Computed values

Within PBEsol, the ZrTiN$_{2}$(11$\bar{2}$0) surface (space group P$\bar{6}$m2) (thickness t = 7.6 Å) is found to have a surface energy of 2.8 J/m2.
The (010) surface of GeSiO4 (space group Cmmm) (15.3 Å film) was studied in PBEsol, where its surface energy equals 1.2 J/m2.
Within PBEsol, the Fe$_{2}$RhCo(110) surface (space group Fm$\bar{3}$m) (thickness t = 4.1 Å) is found to have a surface energy of 2.3 J/m2.
Within PET-MAD-S 1.6 (machine-learned potential), the wurtzite aluminium arsenide(11$\bar{2}$0) surface (thickness t = 8.0 Å) is found to have a surface energy of 0.8 J/m2.
Within PBEsol, the N-phase sodium metaniobate(11$\bar{2}$0) surface (thickness t = 5.5 Å) is found to have a surface energy of 0.8 J/m2.
Within SevenNet-0 (machine-learned potential), the (11-20) surface of NaTaN2 (space group R-3m) (9.3 Å film) is found to have a surface energy of 1.3 J/m2.
the PtPdTe$_{4}$(001) surface (space group P2$_{1}$/c) (thickness t = 9.9 Å) was studied in PET-OMAD-S (machine-learned potential), where its surface energy equals 0.3 J/m2.
The (11-20) surface of AlBN2 (space group R3m) (4.3 Å film) was studied in PET-MAD-S 1.6+D3(BJ) (machine-learned potential), where its surface energy equals 1.9 J/m2.
the CdZn$_{4}$SSe$_{4}$(100) surface (space group Imm2) (thickness t = 8.0 Å) was studied in Stillinger-Weber (force field), where its surface energy equals 0.9 J/m2.
the HfTa$_{2}$O$_{6}$(10$\bar{1}$0) surface (space group P$\bar{3}$m1) (thickness t = 9.4 Å) was studied in RPBE (remark: doubtful: it includes the strain energy of another functional's geometry), where its surface energy equals 0.5 J/m2.
the Cu$_{2}$Al$_{3}$(10$\bar{1}$1) surface (space group P$\bar{3}$m1) (thickness t = 8.8 Å) was studied in PBEsol+D3(BJ) (remark: doubtful: it includes the strain energy of another functional's geometry), where its surface energy equals 1.7 J/m2.
the NbMo$_{2}$CN$_{2}$(11$\bar{2}$0) surface (space group P3m1) (thickness t = 8.8 Å) was studied in r²SCAN (remark: doubtful: it includes the strain energy of another functional's geometry), where its surface energy equals 2.8 J/m2.
Within PET-OMAD-S (machine-learned potential), the (110) surface of MgO (space group Fm-3m) (6.0 Å film) is found to have a surface energy of 2.3 J/m2. Measurements on MgO (Fm-3m) find a mean surface energy of 1 J/m² (298 K).
the HfTiSi$_{2}$(010) surface (space group P2$_{1}$/m) (thickness t = 3.7 Å) was studied in SevenNet-0 (machine-learned potential), where its surface energy equals 1.9 J/m2.
Within PET-OMAD-S (machine-learned potential), the (0001) surface of ScHf3 (space group P63/mmc) (7.6 Å film) is found to have a surface energy of 1.6 J/m2.
the 4H-metallic silver(0001) surface (space group P6$_{3}$/mmc) (thickness t = 16.4 Å) was studied in PBE+D3(BJ) (remark: doubtful: it includes the strain energy of another functional's geometry), where its surface energy equals 1.4 J/m2. In the lab, Ag (Fm-3m) shows a mean surface energy of 1.14 J/m² (crystal-vapor).
The (110) surface of rutile TiO2 (space group P42/mnm) (9.7 Å film) was studied in PBE+U (remark: doubtful: it includes the strain energy of another functional's geometry), where its surface energy equals 0.9 J/m2. Experiment gives TiO2 (rutile, P42/mnm) a mean surface energy of 2.2 J/m² (surface enthalpy).
Within PBE, the (010) surface of HfTaSi (space group Amm2) (7.1 Å film) is found to have a surface energy of 2.0 J/m2.
Within PBEsol, the (110) facet of hafnium titanate (HfTiO$_{4}$) (space group Pmc2$_{1}$) (thickness t = 3.6 Å) is found to have a surface energy of 0.5 J/m2.
The (110) surface of Ti2CuAl (space group Pmmm) (4.6 Å film) was studied in rev-vdW-DF2, where its surface energy equals 1.9 J/m2.
the Ag$_{2}$CuSn(100) surface (space group Pmn2$_{1}$) (thickness t = 9.2 Å) was studied in PET-OMat-S (machine-learned potential), where its surface energy equals 0.6 J/m2.
The (110) surface of FeCoO2 (space group P4/mmm) (6.3 Å film) was studied in PBEsol (remark: not the ground state), where its surface energy equals 0.8 J/m2.
the VMoN$_{2}$(10$\bar{1}$0) surface (space group P$\bar{3}$m1) (thickness t = 7.3 Å) was studied in LDA (remark: doubtful: it includes the strain energy of another functional's geometry), where its surface energy equals 2.6 J/m2.
Within PET-MAD-S 1.6 (machine-learned potential), the Cu$_{2}$ZrP$_{2}$(0001) surface (space group P$\bar{3}$m1) (thickness t = 6.1 Å) is found to have a surface energy of 0.9 J/m2.